1. cobalt disilicide (space group Fm-3m, No. 225), randomly placed B atoms on Si sites, Si-site fraction 18%, overall site fraction 12.1/100: r2SCAN on PBEsol geometries (remark: many defects may have changed form on relaxing) density of states at the Fermi level 0.29 states/(eV atom)